DFT results

The Ta vacancy at the ⟨100⟩ edge dislocation in Ta [Im-3m] (Burgers vector ⟨100⟩, line along ⟨011⟩, glide plane (011), one defect per 9.3 Å of line) was studied in PBEsol, where its core-centre distance of the minimum-energy site equals 1.4 angstrom.
A vacancy on the In sublattice at the In core of the perfect 60° dislocation in cubic indium monophosphide [No. 216] (Burgers vector 1/2⟨110⟩, line along ⟨110⟩, glide plane (111), core structure: glide set, with a 5/7 ring and a single period, one defect per 16.7 Å of line) was studied in r2SCAN (remark: a neighbour fills the vacancy at the core or in the bulk), where its distance of the lowest-energy site from the dislocation core centre, charge state -1 equals 3.4 angstrom.